We ran GGA-PBEsol on the (010) surface of CrFeB2 in Pmc21 (12.2 Å film) and found that its mean nearest-neighbour distance is 1.930 Å, its z_max − z_min of the slab's atomic positions is 11.09 Å and its shortest nearest-neighbor distance is 1.680 Å.

We ran GGA-PBE on the (001) face of WSBr in F-43m (slab thickness = 5.0 Å) and found that its mean nearest-neighbour distance is 2.490 Å, its z_max − z_min of the slab's atomic positions is 2.887 Å and its shortest nearest-neighbor distance is 2.378 Å.